Simulation summary

orthorhombic ordered Ba0.5Sr0.5ZrO3 (space group Imm2), +2% uniaxial strain parallel to [100] by rigid-ion Morse (force field) → elastic strain energy 4.028 meV atom⁻¹, axial stress under uniaxial loading (tensile positive) 4.443 GPa
rhombohedral Co3NiPt (space group R3m), +0.75% uniaxial strain parallel to [010] by EAM (force field) → elastic strain energy 0.304 meV atom⁻¹, axial stress under uniaxial loading (tensile positive) 1.091 GPa
NbV5 (space group Cmmm), -0.5% biaxial strain in the (001) plane by PET-OMAD-S (machine-learned potential) → elastic strain energy 0.427 meV atom⁻¹, average in-plane stress (tensile positive) -0.996 GPa
Ga3AlSe3S (space group P3m1), +0.75% biaxial strain in the (0001) plane by PET-MAD-S 1.6+D3(BJ) (machine-learned potential) → elastic strain energy 1.051 meV atom⁻¹, average in-plane stress (tensile positive) 0.931 GPa